1. tetragonal BaCd4S5 (P-4m2, tetragonal), wavelength: 355, thickness: 2000, diameter: 80, bias: 5, gap: HSE06, bands: semilocal: AMSET (on r2SCAN's bands) electron mobility (μ_e) in the PD 102.1 cm²/Vs, hole mobility in the photodiode 3.6 cm²/Vs